PBE+D3(BJ) gives CuGaSSe (space group P-6m2) a formation enthalpy of -0.2 eV atom⁻¹.
MACE-MPA-0 (machine-learned potential) predicts that Sr2HfRuO6 (space group P4/mmm) (remark: not the ground state) has a formation enthalpy of -2.7 eV atom⁻¹.
r2SCAN meta-GGA predicts that TaNbRe2 (space group C2/m) has a formation enthalpy of -0.2 eV atom⁻¹.
SevenNet-0 (machine-learned potential) gives In2AsSb (space group P3m1) a formation enthalpy of -0.2 eV atom⁻¹.
GGA-PBE gives RbLaCuO3 (space group Imm2) (remark: doubtful: it includes the strain energy of another functional's geometry) a formation enthalpy of -1.7 eV atom⁻¹.
r2SCAN+rVV10 predicts that Pb3SO6 (space group Cmcm) has a formation enthalpy of -1.5 eV atom⁻¹. Measurements on Pb3SO6 (phase not stated) find a formation enthalpy of -344 kcal/mol, or -1.49 eV/atom (298 K).
GGA-PBE predicts that GeSiO4 (space group Pmma) has a formation enthalpy of -2.1 eV atom⁻¹.
rev-vdW-DF2 predicts that BaSrRu2O6 (space group Imm2) (remark: doubtful: it includes the strain energy of another functional's geometry) has a formation enthalpy of -2.0 eV atom⁻¹.
r2SCAN meta-GGA predicts that AuAg3In (space group R3m) has a formation enthalpy of 0.0 eV atom⁻¹.
r2SCAN meta-GGA gives L12 TaIr3 (space group Pm-3m) a formation enthalpy of -0.7 eV atom⁻¹.
PET-OMAD-S (machine-learned potential) gives Li2BC2 (space group I4/mmm) a formation enthalpy of 0.8 eV atom⁻¹.
r2SCAN meta-GGA predicts that LaCuAl3 (space group I4mm) has a formation enthalpy of -0.5 eV atom⁻¹.
PET-OMat-S (machine-learned potential) predicts that CeLaFe2Ge2 (space group P4mm) has a formation enthalpy of -0.5 eV atom⁻¹.
MACE-MPA-0 (machine-learned potential) predicts that ReVS4 (space group P-3m1) (remark: doubtful: it includes the strain energy of another functional's geometry) has a formation enthalpy of -0.5 eV atom⁻¹.
vdW-DF-cx predicts that RuCoSi4 (space group R-3m) (remark: doubtful: it includes the strain energy of another functional's geometry) has a formation enthalpy of -0.4 eV atom⁻¹.
PET-OMAD-S (machine-learned potential) predicts that rock-salt LaTe (space group Fm-3m) has a formation enthalpy of -1.4 eV atom⁻¹. As measured, it has a formation enthalpy of -279.2 kJ/mol (298 K, Knudsen effusion mass spectrometry).